Simulation summary

## V_Si near the interface of SiO2 on strain-relaxed Si0.5Ge0.5(001), 0.8 Å into the Si0.5Ge0.5 from interface 2, at a site bonded to 1 Ge + 2 O + 1 Si
HSE06 results
remark: one site in one model; one charge is only metastable; includes a wider rearrangement of the stack; this method missed its lab check; includes rebonding
Franck–Condon (vertical) charge transition level, +1 → 0, above the Si0.5Ge0.5 valence band edge: 0.41 eV
reorganisation energy released in charge state 0 after vertical charge transition from +1: 0.62 eV
ΔQ (+1/0): 17.4 amu^½ Å

## Si vacancy near the heterointerface of Si0.5Ge0.5 coherently grown on Si(001), 7.5 Å into the Si from interface 1, at a site bonded to 4 Si
HSE06 results
remark: one site in one model; this method missed its lab check; includes rebonding
Franck–Condon (vertical) charge transition level, -1 → -2, above the Si0.5Ge0.5 valence band edge: 0.73 eV
reorganisation energy released in charge state -2 after vertical charge transition from -1: 0.37 eV
Franck–Condon (vertical) charge transition level, -2 → -1, above the Si0.5Ge0.5 valence band edge: 0.18 eV
reorganisation energy released in charge state -1 after vertical charge transition from -2: 0.18 eV
ΔQ (-1/-2): 6.0 amu^½ Å